First-principles data

Within HSE06 on r²SCAN geometries, a Ga atom (bonded to 4 O; 3.96 Å from the defect) at an O vacancy holding one H (charge -1; as H on metal; the missing O was bonded to 1 In and 3 Zn; nearest metals Zn at 1.7 Å, Zn at 1.9 Å, Zn at 2.6 Å, In at 3.1 Å and Ga at 3.3 Å) in InGaZnO4 with an amorphous structure (remark: such values missed their lab check; a learned potential made the glass; metals trap two of the electrons, and in HSE06 such forms are almost never as stable as charge +1) is found to have a ⁷¹Ga quadrupolar coupling constant C_Q of -20.7 MHz.

Within HSE06 on r²SCAN geometries, a Ga atom (bonded to 4 O at 1.86 to 1.90 Å) (the lower in coupling of 2 such) in amorphous In-Ga-Zn-O (In:Ga:Zn = 1:4:1) (undefected host, quenched structure no. 1) (remark: such values missed their lab check; a learned potential made the glass) is found to have a ⁷¹Ga quadrupolar coupling constant C_Q of -9.7 MHz.

A Ga atom (bonded to 4 O; 3.74 Å from the defect) at an O vacancy (charge 0; the missing O was bonded to 1 Ga and 2 Zn; nearest metals Ga at 1.6 Å, Zn at 1.6 Å, Zn at 2.8 Å, Zn at 3.0 Å and Zn at 3.3 Å) in amorphous In-Ga-Zn oxide (In:Ga:Zn = 2:1:1) was studied in LAK on r²SCAN geometries (remark: such values missed their lab check; a learned potential made the glass), where its ⁷¹Ga quadrupolar coupling constant C_Q equals -7.6 MHz.

Within LAK on r²SCAN geometries, a Ga atom (bonded to 5 O at 1.85 to 2.15 Å) (the higher in coupling of 2 such) in amorphous Ga2O3 (defect-free, quenched sample 2) (remark: such values missed their lab check; a learned potential made the glass) is found to have a ⁷¹Ga quadrupolar coupling constant C_Q of -11.0 MHz.

Within r²SCAN, a Ga atom (bonded to 5 O; to 4 O without the defect; 3.16 Å from the defect) at an O vacancy holding one H (charge -1; as H on metal; the missing O was bonded to 1 In and 2 Zn; nearest metals Zn at 1.9 Å, Zn at 2.2 Å, In at 2.4 Å, In at 2.8 Å and Zn at 3.1 Å) in amorphous In-Ga-Zn-O (In:Ga:Zn = 2:1:3) (remark: such values missed their lab check; a learned potential made the glass; it may ionize in a larger cell; metals trap two of the electrons, and in HSE06 such forms are almost never as stable as charge +1) is found to have a ⁷¹Ga quadrupolar coupling constant C_Q of 12.7 MHz and an electric-field-gradient (EFG) asymmetry η of 0.77.

A Ga atom (bonded to 4 O at 1.79 to 1.88 Å) in amorphous In-Ga-Zn oxide (In:Ga:Zn = 1:3:6) (defect-free, quenched sample 2) was studied in r²SCAN (remark: such values missed their lab check; a learned potential made the glass; the sign means little, as η is near 1), where its ⁷¹Ga quadrupolar coupling constant C_Q equals -13.3 MHz and its electric-field-gradient (EFG) asymmetry η equals 0.94.

Within HSE06 on r²SCAN geometries, a Ga atom (bonded to 4 O at 1.81 to 1.95 Å) in amorphous Ga-Zn oxide (Ga:Zn = 1:1) (defect-free, quenched sample 2) (remark: such values missed their lab check; a learned potential made the glass; the sign means little, as η is near 1) is found to have a ⁷¹Ga quadrupolar coupling constant C_Q of -16.9 MHz.

Within HSE06 on r²SCAN geometries, a Ga atom (bonded to 4 O; 3.06 Å from the defect) at interstitial H (charge -1; as H on metal; nearest metals Ga at 1.5 Å, Zn at 2.6 Å, Ga at 3.0 Å, Ga at 3.0 Å and Ga at 3.1 Å) in amorphous In-Ga-Zn-O (In:Ga:Zn = 1:3:2) (remark: such values missed their lab check; a learned potential made the glass; usually not the lowest form at this charge) is found to have a ⁷¹Ga quadrupolar coupling constant C_Q of 18.9 MHz.